Calculated properties

TlCd2InCl8 in C2/m | r²SCAN+rVV10 | electron density of states mass 0.76 m_e | effective density of conduction states at 300 K 1.7e+19 per cm³ | distance to the next conduction band 1.46 eV | hole mass 1.2 m_e | hole density of states mass 4.5 m_e | effective density of valence states at 300 K 2.4e+20 per cm³
CNb₃ in Pmmn | DFT (r2SCAN) | volume 15.3 Å³/atom
EuPb₃ in Pm3̄m | DFT (r2SCAN) | mean Bader basin volume (Eu) 21.8 Å³ | mean Bader basin volume (Pb) 32.7 Å³
Sc6CO2N2 in C2/m | DFT (r2SCAN) | permittivity at 633 nm (ε1) 1.3 | permittivity at 633 nm (ε2) 6.8
NPS₂Y₄ in P2/m | DFT (r2SCAN) | elastic constant (C11) 200 GPa | elastic constant (C12) 53.3 GPa | elastic constant (C13) 66.8 GPa | elastic constant (C22) 198 GPa | elastic constant (C23) 65.0 GPa | elastic constant (C33) 176 GPa
Li15Au4 in I-43d | DFT (r2SCAN) | elastic constant (C11) 43.6 GPa | elastic constant (C12) 22.6 GPa | elastic constant (C44) 15.7 GPa
GdPoCl in P4/nmm | r²SCAN+rVV10 | formation energy -1.94 eV/atom
AgAlAuMn in F4̄3m | DFT (r2SCAN) | site moments (Mn) 4.11 μB | site moments (Au) 0.04 μB | site moments (Al) -0.07 μB
Cs2U3Po2O14 in P-1 | DFT (r2SCAN) | electrons per atom (filled shells, Cs 5p) 5.9 | band centre from the valence band top (filled shells, Cs 5p) -6.24 eV | electrons per atom (filled shells, U 6d) 1.7 | band centre from the valence band top (filled shells, U 6d) -3.22 eV | electrons per atom (filled shells, U 5f) 2.5 | band centre from the valence band top (filled shells, U 5f) -1.79 eV
CdSc2Se4 in Fd-3m | r²SCAN+rVV10 | mean Bader basin volume (Cd) 21.8 Å³ | mean Bader basin volume (Sc) 10.8 Å³ | mean Bader basin volume (Se) 33.4 Å³
Cu₃S₄Sb in P4̄3m | DFT (r2SCAN) | states at Fermi level with spin-orbit coupling 0.21 per eV per atom
Si₁₁Y₈ in Imm2 | DFT (r2SCAN) | interband ε2 (0.5 eV) 57 | interband ε2 (0.75 eV) 38 | interband ε2 (1 eV) 25 | interband ε2 (1.25 eV) 23 | interband ε2 (1.5 eV) 27 | interband ε2 (2 eV) 23